First-principles data

Q: What does PBEsol give for tetragonal Ru-Co-Al compound Ru4CoAl3 (P4/mmm) (remark: not the ground state)?
A: The average volume per atom is 13 Å³ per atom.

Task: estimate the r2SCAN result for monoclinic Au-Zn-Ga compound Au8Zn2Ga (C2/m).
Answer: average volume per atom 17 Å³ per atom